First-principles data

Crystal	System	Functional	Remark	Result	observed
adsorbate-free Ru(0001)	band of the antisymmetric Ru-N stretch of NH bonded to N and two Ru (mixed with the skeletal bend at NH bonded to N and two Ru; one mode per cell) at the reacting site after the step N2H4 → NHNH2* + H* (N2H4 dissociates at a bond to H), 1.0 nm² cell	r²SCAN+rVV10	not checked against measurements; the product may have lower forms	IR intensity per cell with the field normal to the surface 0.0 km/mol	-
(413) twinning boundary in β-phase Sn	-	r2SCAN meta-GGA	not checked against measurements; r2SCAN puts another bulk phase lower; a lower structure may exist; may depend on the cell's size	reversible work of separation into plain, relaxed crystal faces 0.77 J/m²	-
orthorhombic PdSi	-	r²SCAN+rVV10//rev-vdW-DF2	counts from a falsely ferromagnetic state of an element	formation enthalpy -0.52 eV atom⁻¹	formation enthalpy -0.3 eV/atom
Sb_5 cluster supported on a WS2 monolayer	unreacted with the surface	rev-vdW-DF2	the same calculation in r2SCAN+rVV10 missed its lab check	energy of the heaped or upright form less the flat-lying form -0.85 eV	-